We ran DFT (PBEsol) on trigonal TaSi<sub>3</sub>C<sub>2</sub>Ge<sub>2</sub> (P3m1) and found that its a-axis length is 3.368 angstrom, its unit-cell parameter c is 12.65 angstrom, its density ρ is 5.805 g cm⁻³, its nearest-neighbor distance averaged over all atoms is 2.039 angstrom and its shortest nearest-neighbor distance is 1.844 angstrom.